Calculated properties

Within r²SCAN, Ti-doped Σ27 (115)[11̄0] symmetric tilt grain boundary in fcc Cu (1.0 solute atoms per nm²) (remark: this method missed its lab check; may depend on the cell's size) is found to have an E_seg at the most stable site (reference: most stable site in bulk Cu, negative = bound) of -0.41 eV.